DFT results

When Si3Ge:C (P-4m2, [C] = 7.5×10²⁰ cm⁻³, 2.08% of Si sites) (ordered alloy, periodic array of neutral dopants, site beside 4 Si, at the undoped r2SCAN lattice, site symmetry -42m, no spin-orbit coupling) is calculated with TASK on r2SCAN geometries (remark: not checked against measurements; another form is close in energy, and other methods may prefer it), the shift of the valence band edge on doping (aligned at the host's cores) is -0.010 eV, the spectral weight kept by the valence band edge is 96 %, the share of the valence band edge on C is 1.6 %, the shift of the conduction band edge on doping (aligned at the host's cores) is -0.024 eV, the spectral weight kept by the conduction band edge is 97 % and the share of the conduction band edge on C is 0.0 %.
We ran harmonic transition-state theory on RPBE//rev-vdW-DF2 on the dissociation step *W(CH3)Cl4 → *WCl4 + *CH3 on the (110) facet of W and found that its log10 of the forward rate constant in s⁻¹ (200 °C) is 8.0, its log10 of the forward rate constant in s⁻¹ (300 °C) is 8.9, its log10 of the forward rate constant in s⁻¹ (400 °C) is 9.5 and its log10 of the backward rate constant in s⁻¹ (300 °C, per site at unit coverages) is 4.5.
When the (4 3 -1) surface of RuAl in Pm-3m (unreconstructed, vicinal to (110)) is calculated with RPBE on rescaled PBEsol geometries (remark: not checked against measurements), the surface energy is 2.25 J/m².
We ran ωB97M-V//ωB97X-D3(BJ) on the gas-phase ligand exchange SiCl(CH3)3 + BH3 → SiHCl(CH3)2 + BH2CH3 and found that its Eckart tunneling factor at the highest transition state (100 °C) is 1, its Eckart tunneling factor at the highest transition state (200 °C) is 1, its Eckart tunneling factor at the highest transition state (300 °C) is 1 and its Eckart tunneling factor at the highest transition state (400 °C) is 1.
When substitutional B at the Ru site 0.2 Å below the Ru/Si-terminated (110) surface of CsCl-type RuSi (B displaced from the lattice site after relaxation) is calculated with RPBE on rescaled rev-vdW-DF2 geometries (remark: the same calculation in rev-vdW-DF2 missed its lab check on pure metals), the substitution energy (B taken from gaseous BH3 minus 3/2 H2, Ru returned to solid Ru) is 1.46 eV and the segregation energy (from the like site 4.2 Å deep, negative if this site is favored) is -1.44 eV.
When solid lead acetylacetonate (Pb(acac)2) (molecular crystal, space group P21/c, Z = 4 in the primitive cell) is calculated with rev-vdW-DF2, the mean Pb-O bond length is 2.441 Å, the shortest intermolecular O-H contact is 2.46 Å, the shortest intermolecular C-H contact is 2.74 Å, the shortest intermolecular H-H contact is 2.19 Å and the shortest intermolecular Pb-O contact is 2.85 Å.
When gaseous TaF2 (name: tantalum difluoride) is calculated with binary-encounter-Bethe (BEB) theory on Hartree-Fock orbitals with an ωB97M-V threshold (remark: not checked against measurements; Hartree-Fock's electronic state may differ from DFT's; a ground state's spin is unsure), the peak total electron-impact ionization cross section is 6.54 Å² and the electron energy at the peak of the ionization cross section is 88 eV.
When the gas-phase ion-pair formation e⁻ + AlCl2(NEtMe) → AlCl(NEtMe)⁺ (rearranged) + Cl⁻ + e⁻ is calculated with B2GP-PLYP-D3(BJ)//ωB97X-D3(BJ) (remark: not checked against measurements), the thermochemical threshold energy at 0 K is 8.15 eV.
When the reaction N(surface) + 1/2 O2(g) → O(surface) + 1/2 N2(g) on initially bare cubic TaN(100), after replacing 1.3 N per nm² by O (simulation cell with a 0.77 nm² cross-section parallel to the surface) is calculated with r2SCAN+rVV10 (remark: not checked against measurements; a rebuilt layer, which a real surface needn't reach; r2SCAN+rVV10's magnetism here may be an artefact; the starting surface has a lower form), the mean reaction energy (from zero up to this coverage) is -2.82 eV.
We ran r2SCAN on r2SCAN+rVV10 geometries on P-doped 2H-MoSe2 (P63/mmc) with 1.56% of Se sites substituted (5.0×10²⁰ cm⁻³) (layered bulk, neutral dopants in a periodic supercell, undoped r2SCAN+rVV10 lattice parameters, without SOC) (remark: not checked against measurements) and found that its Fermi level below the valence band edge (undoped host with as many holes in rigid bands) is 0.240 eV and its density of states at the Fermi level (undoped host with as many holes in rigid bands) is 3.3e+21 per eV per cm³.
When an O atom (bonded to 3 In and 1 Ga; 2.78 Å from the defect) at interstitial H (charge -1; as H on metal; nearest metals Zn at 1.7 Å, In at 1.9 Å, Zn at 2.6 Å, Ga at 2.8 Å and Ga at 3.0 Å) in a-InGaZnO4 (cooling rate 270 K/ps) is calculated with DFT (r2SCAN) (remark: not checked against measurements; a learned potential made the glass; usually not the lowest form at this charge; without the cell's charged background, about 0.2 eV higher per unit of positive charge; with the core hole its sign may differ), the initial-state O 1s binding-energy shift (relative to its element's mean in the defect-free film) is -0.15 eV and the initial-state O 1s binding-energy shift (relative to the same atom without the defect) is -0.22 eV.
We ran LAK with a full core hole on r2SCAN geometries on an O atom (neighbours Ga at 1.85 Å (which has 4 O), Ga at 1.88 Å (4 O), In at 2.12 Å (5 O); 2.57 Å from the defect) at an O vacancy (charge 0; the missing O was bonded to 1 In, 1 Ga and 1 Zn; nearest metals Zn at 1.5 Å, Ga at 1.6 Å, In at 2.5 Å, Ga at 3.1 Å and Ga at 3.1 Å) in amorphous In-Ga-Zn oxide (In:Ga:Zn = 1:3:2) (1 eV broadening, energy scale calibrated to ZnO's measured peak) (remark: not checked against measurements; a learned potential made the glass) and found that its peak cross-section of the O K-edge absorption (1st of 4 peaks) is 0.76 Mb, its peak cross-section of the O K-edge absorption (2nd of 4 peaks) is 0.81 Mb, its peak cross-section of the O K-edge absorption (3rd of 4 peaks) is 0.89 Mb and its peak cross-section of the O K-edge absorption (4th of 4 peaks) is 0.40 Mb.
We ran DFT-PBEsol on polar orthorhombic (Pca21) HfO2 with 75% Zr on the cation sites, the dopants filling adjacent cation planes in turn, normal to the b axis (0 GPa, relaxed Zr24Hf8O64 supercell, single domain, 1-axis on the long axis, 3-axis on the polarization vector as defined from cubic fluorite) (remark: not checked against measurements) and found that its elastic constant C11 is 375 GPa, its elastic constant C22 is 382 GPa, its elastic constant C33 is 370 GPa, its elastic constant C23 is 127 GPa, its elastic constant C13 is 114 GPa and its elastic constant C12 is 149 GPa.
We ran PBE0-D3(BJ)//ωB97X-D3(BJ) on the gas-phase electron-impact dissociative ionization SbHCl + e⁻ → Cl⁺ + SbH + 2e⁻ (remark: not checked against measurements) and found that its thermochemical threshold energy at 0 K is 16.14 eV.
We ran HSE06 ΔSCF on r2SCAN+rVV10 geometries on an N atom (in C6H16HfN2; bonded to 2 C and Hf; one of 2 alike) of the adsorbed product of the step O-H* + O-Hf(NEtMe)3* → (O)2Hf(NEtMe)2* + HNEtMe (earlier: Hf(NEtMe)4 binds at O-H and loses NEtMe as HNEtMe) on α-cristobalite SiO2 (101) with silanol number αOH = 4.9 nm⁻² (single silanols) (coverage = 0.61/nm2) (remark: its lab check passed, but had no case like this; the product may have lower forms) and found that its core-level N 1s binding energy (from the vacuum level of the adsorbate-free surface, calibrated to one measured line) is 403.44 eV.
When SiH4(ads) on C54-TiSi2(111) (Si-term., 10.3 Cl/nm² preadsorbed) (1.36 nm² of surface per periodic cell) is calculated with optB88-vdW//rev-vdW-DF2 (remark: the layer has a lower arrangement that the search missed; may include a further rebuilding of the surface; a rough estimate, and no saddle; the path's top lies elsewhere), the energy to press the molecule through the layer, relative to the gas is 0.45 eV.
We ran a collision-limit estimate on ωB97M-V//PBE0-D3(BJ) on the gas-phase reaction SiEtCl3 → SiCl3 + Et (remark: not checked against measurements) and found that its log10 of an upper bound on the high-pressure rate constant in s⁻¹ (200 °C) is -22.6, its log10 of an upper bound on the high-pressure rate constant in s⁻¹ (300 °C) is -15.2 and its log10 of an upper bound on the high-pressure rate constant in s⁻¹ (400 °C) is -10.0.
We ran DFT-PBEsol on Si-vacancy-assisted migration of Si-site B in CaF2-type nickel disilicide (path: the lowest for long-range travel) (remark: not checked against measurements) and found that its lowest principal value of the saddle's elastic dipole less the ground state's orientation average (positive if it expands the crystal) is -4.0 eV, its middle principal value of the saddle's elastic dipole less the ground state's orientation average (positive if it expands the crystal) is -2.6 eV and its highest principal value of the saddle's elastic dipole less the ground state's orientation average (positive if it expands the crystal) is 4.1 eV.
When zincblende GaN with 12.5% Si and 4.17% charge-compensating vacancies on the cation sublattice (zero pressure, one Ga40Si6N48 SQS) is calculated with r2SCAN+rVV10 (remark: not checked against measurements), the lattice constant a is 4.444 Å.
When the point defect Au_Ga in GaP (gallium phosphide) (total magnetization (μB): 2 for q = 0, 1 for q = -1) is calculated with hybrid DFT (HSE06) (remark: the spin is unsure; such values missed their lab check), the relaxation energy (charge 0, from the geometry of charge -1) is 0.15 eV, the Huang Rhys factor (charge 0, from the geometry of charge -1) is 9.4, the effective phonon energy (charge 0, along the 0/-1 configuration coordinate) is 14 meV, the relaxation energy (charge -1, from the geometry of charge 0) is 0.15 eV, the Huang Rhys factor (charge -1, from the geometry of charge 0) is 9.3 and the effective phonon energy (charge -1, along the 0/-1 configuration coordinate) is 14 meV.
When breakdown of CC(C)O already adsorbed on ruthenium (10-15) into CCO* and adsorbed C is calculated with RPBE//rev-vdW-DF2, the activation barrier from the adsorbed reactant is 0.80 eV.
We ran PBE0-D3(BJ)/SMD//B3LYP-D4 on the Si etch reaction in which HF2⁻(aq) accompanied by NH4⁺(aq) cleaves the Si-Si bond of the model cluster Si(SiH3)F2-SiH3 (associative mechanism, 3 additional explicit waters, preformed etchant complex at 1 mol/L) (remark: this method missed its lab check; rough, as its top isn't a saddle; B3LYP-D4 and ωB97M-V disagree, so the saddle may be misplaced) and found that its Gibbs energy barrier at 25 °C (largest rise from the reactants or any minimum reached first) is 70.8 kJ/mol and its log10 of the Eyring rate per bond in s⁻¹ (25 °C, 1 mol/L of preassociated etchant) is 0.4.
We ran scalar-relativistic r2SCAN on a single gas-phase pair of neutral Fe and Tl atoms (lowest state found, φ defined by V(r) = (Z_1Z_2e²/4πε_0r)φ(r)) (remark: not checked against measurements; lacks spin-orbit coupling, which matters here) and found that its screening function (1.6 Å apart) is 0.000730, its screening function (1.8 Å apart) is 0.000301, its screening function (2 Å apart) is 6.85e-05, its screening function (2.2 Å apart) is -5.58e-05 and its screening function (2.4 Å apart) is -0.000117.
When Mg on Mo's site in Mo in Im-3m is calculated with DFT-PBEsol (remark: this method missed its lab check), the change in formation energy at a hydrostatic volume change of -1.5% is 14 meV, the change in formation energy at a hydrostatic volume change of +1.5% is -22 meV, the change in formation energy at -2% biaxial strain in the (110) plane is 13 meV, the change in formation energy at +2% biaxial strain in the (110) plane is -39 meV, the change in formation energy at -1% strain under uniaxial stress along [100] is 2 meV and the change in formation energy at +1% strain under uniaxial stress along [100] is -10 meV.